First-principles data

Formula, System, Functional, Remark, Result
O at an interstitial site in amorphous InGaZnO4 formed by cooling at 270 K/ps, "at a site where it rests at charge 0 as a peroxide ion, with O bonded to Zn at 2.00 Å, In at 2.09 Å, and O bonded to In at 2.12 Å, Zn at 2.27 Å, Zn at 2.32 Å", HSE06, "a learned potential made the glass; not checked against measurements, and a related check on crystals missed; a single hole may be bound too weakly; one site in one model; includes a lasting rearrangement of the glass", correlation energy U 0.49 eV
"methylated a-SiO2 representing SiOCH, with surface densities of 2.8 nm⁻² for Si-CH3 and 1.4 nm⁻² for OH", "reaction BuSH → SBu* + H* (by S-H scission, opening one of the surface's Si-O bonds; BuSH = butanethiol), 1.45 nm² surface unit cell, gas-phase pressure of 10 Pa", transition-state theory on ωB97M-V//r²SCAN+rVV10, r2SCAN+rVV10 missed its lab check on sticking probabilities; one patch of a glass that a learned potential made; the slab may have a lower form, "Arrhenius activation energy Ea with the adsorbed state as initial state, T = 250 °C 1.54 eV; log10 of the first-order rate constant for reaction of the adsorbed species, in s⁻¹, at 250 °C -3.2; common logarithm of the rate coefficient for the reverse process (per second) at 250 °C 1.8; log10 of the forward rate per site in s⁻¹ at 250 °C, ignoring the reverse reaction -9.4"